First-principles data

crystal & space group & case & method & remark & result \\
\hline
ordered Ta₀.₅Nb₀.₅N & P6̄ & - & DFT (LDA) & - & density of states within about 0.4 eV of the Fermi level 0.167 states/eV per atom \\
cobalt monogermanide & Pnma & - & DFT-PBEsol & - & density of states within about 0.4 eV of the Fermi level 0.826 states/eV per atom \\
Co₄PdPt₃ & I4/mmm & - & DFT-r2SCAN & - & density of states within about 0.4 eV of the Fermi level 0.831 states/eV per atom; spin polarisation near the Fermi level -65.26 %; highest zone-centre vibration of the computed cell 246.4 cm⁻¹; largest spin moment on one atom 2.192 μB \\
Y4AsSb3 & Cmmm & - & LAK & - & density of states within about 0.4 eV of the Fermi level 0.121 states/eV per atom \\
MgSc₂HfN₄ & P2/m & - & rVV10 & - & density of states within about 0.4 eV of the Fermi level 0.061 states/eV per atom \\
Pt₂CuB & Imma & - & DFT-PBEsol & - & density of states within about 0.4 eV of the Fermi level 0.342 states/eV per atom; shear modulus (Hill average) 33.40 GPa; Young's modulus (Hill average) 94.91 GPa; highest zone-centre vibration of the computed cell 468.2 cm⁻¹; Poisson's ratio (Hill average) 0.421; longitudinal speed of sound in a polycrystal 3.968 km/s \\
CaGe₂P₂ & C2/m & - & optB88-vdW & - & density of states within about 0.4 eV of the Fermi level 0.096 states/eV per atom \\
Ba₂P & I4/mmm & - & DFT-r2SCAN & doubtful & density of states within about 0.4 eV of the Fermi level 0.464 states/eV per atom \\
Pd₃Zn & R3̄m & - & AM05 & - & density of states within about 0.4 eV of the Fermi level 0.870 states/eV per atom \\
Ti₅Si & Cmmm & - & DFT (LDA) & - & density of states within about 0.4 eV of the Fermi level 1.345 states/eV per atom \\
Ta₅V & P2/m & - & AM05 & - & density of states within about 0.4 eV of the Fermi level 1.396 states/eV per atom \\
CaRuO4F & C2/m & - & PBEsol+SOC & - & density of states within about 0.4 eV of the Fermi level 0.496 states/eV per atom; largest spin moment on one atom 0.493 μB; largest orbital moment on one atom, in size 0.026 μB \\
Cu3C & R-3c & - & DFT (LDA) & - & density of states within about 0.4 eV of the Fermi level 0.499 states/eV per atom \\
Ta4V4Al3Sn & P2/m & - & r2SCAN+D3(BJ) & - & density of states within about 0.4 eV of the Fermi level 0.739 states/eV per atom; energy of mixing from TaVSn and TaVAl in the Imma structure -14.17 meV/atom \\
Pt₂PdSn & Pmmm & lattice parameters set to Pt₂PdAl values & DFT-PBEsol & - & density of states within about 0.4 eV of the Fermi level 0.288 states/eV per atom \\
ordered Cu₂Al₀.₅Ga₀.₅S₃ & Cm & - & DFT-r2SCAN & - & density of states within about 0.4 eV of the Fermi level 0.513 states/eV per atom; highest zone-centre vibration of the computed cell 444.4 cm⁻¹; energy of mixing from Cu2AlS3 and Cu2GaS3 in the Imm2 structure 0.552 meV/atom \\
Ta₂Nb₃W & Cm & - & DFT-PBEsol & - & density of states within about 0.4 eV of the Fermi level 1.155 states/eV per atom; shear modulus (Hill average) 52.99 GPa; Young's modulus (Hill average) 146.5 GPa; highest zone-centre vibration of the computed cell 216.9 cm⁻¹; energy of mixing from Ta5W and Nb5W in the C2/m structure 5.997 meV/atom; Poisson's ratio (Hill average) 0.383 \\
cadmium monoxide & P3₂21 & lattice parameters set to HgO values & PBEsol+D3(BJ) & - & density of states within about 0.4 eV of the Fermi level 0.137 states/eV per atom \\
W₂O₂ClF₅ & C2/m & - & r2SCAN+rVV10 & - & density of states within about 0.4 eV of the Fermi level 0.536 states/eV per atom; highest zone-centre vibration of the computed cell 838.4 cm⁻¹ \\
MgTaN2 & R-3m & - & r2SCAN+SOC & - & density of states within about 0.4 eV of the Fermi level 0.273 states/eV per atom \\
Ti₄CoCuAl₄ & Amm2 & - & DFT-PBEsol & - & density of states within about 0.4 eV of the Fermi level 0.797 states/eV per atom; shear modulus (Hill average) 68.53 GPa; Young's modulus (Hill average) 175.3 GPa; highest zone-centre vibration of the computed cell 342.6 cm⁻¹; energy of mixing from Ti2CoAl2 and Ti2CuAl2 in the I4mm structure 12.81 meV/atom; Poisson's ratio (Hill average) 0.279 \\
CoV & Pm3̄m & - & DFT-PBEsol & - & density of states within about 0.4 eV of the Fermi level 1.220 states/eV per atom; spin polarisation near the Fermi level 44.48 %; largest spin moment on one atom 1.215 μB \\
SrPtAs & Fdd2 & - & rSCAN & - & density of states within about 0.4 eV of the Fermi level 0.395 states/eV per atom \\
La₂PBr₂ & C2/m & - & HISS & - & density of states within about 0.4 eV of the Fermi level 0.257 states/eV per atom \\